Computed values

Task: estimate the r²SCAN result for ScZr2N2 [Immm].
Answer: density ρ 5.84 g/cm^3, energy relative to competing phases 106 meV atom⁻¹, cohesive energy 6.59 eV per atom and DOS at EF 0.57 per eV per atom

Q: What does r²SCAN give for the cobalt aluminum silicide Co6Al5Si [Cmmm]?
A: The density ρ is 6.39 g/cm^3, the energy relative to competing phases is -7 meV atom⁻¹, the cohesive energy is 4.79 eV per atom and the DOS at EF is 0.23 per eV per atom.

Q: What does r²SCAN+rVV10 give for Cs3WSbTe3 [Pnma]?
A: The density ρ is 5.03 g/cm^3, the energy relative to competing phases is 211 meV atom⁻¹ and the cohesive energy is 3.27 eV per atom.

Q: What does r²SCAN+rVV10 give for In4O5(NO3)2 [C2/c]?
A: The density ρ is 4.75 g/cm^3, the energy relative to competing phases is 82 meV atom⁻¹ and the cohesive energy is 4.18 eV per atom.

Q: What does r²SCAN+U give for Li2CrF4 [C2/m]?
A: The density ρ is 3.01 g/cm^3.

Q: What does r²SCAN give for the potassium scandium selenide K2Sc2Se3 [R-3m]?
A: The density ρ is 3.32 g/cm^3, the energy relative to competing phases is 52 meV atom⁻¹, the cohesive energy is 4.04 eV per atom and the DOS at EF is 0.41 per eV per atom.

Q: What does r²SCAN+rVV10 give for Ba16GeO17 [P21/m]?
A: The density ρ is 5.95 g/cm^3, the energy relative to competing phases is 37 meV atom⁻¹ and the cohesive energy is 5.34 eV per atom.

Task: estimate the r²SCAN result for Zn4Si8O17(BO3)2 [C2].
Answer: density ρ 2.74 g/cm^3 and cohesive energy 5.91 eV per atom

Task: estimate the r²SCAN result for HfNbONS2 [P2_1].
Answer: density ρ 6.83 g/cm^3, energy relative to competing phases 50 meV atom⁻¹ and cohesive energy 6.30 eV per atom

Task: estimate the r²SCAN+rVV10 result for the silver niobium selenide AgNbSe3 [Pnma].
Answer: density ρ 5.81 g/cm^3, energy relative to competing phases 90 meV atom⁻¹ and cohesive energy 4.18 eV per atom

Task: estimate the r²SCAN result for the beryllium zirconium oxide Be2ZrO4 [Pba2].
Answer: density ρ 4.73 g/cm^3 and energy relative to competing phases 166 meV atom⁻¹

Q: What does r²SCAN+rVV10 give for TlBi2 intermetallic [P6/mmm]?
A: The density ρ is 11.02 g/cm^3, the energy relative to competing phases is 16 meV atom⁻¹ and the DOS at EF is 0.47 per eV per atom.